DFT results

* orthorhombic Al2 N1 P1 (Pmc2<sub>1</sub>), (110) slab, 6.0 Å thick layer: r²SCAN ionization potential 5.74 eV
* orthorhombic As2 Ir1 Ru1 Sc1 (F222): r²SCAN density ρ 9.653 g cm⁻³, avg. NN distance r<sub>NN</sub> 2.563 Å, average bond length from Ru to its 4 closest atoms 2.426 Å, average bond length from Ir to its 4 closest atoms 2.426 Å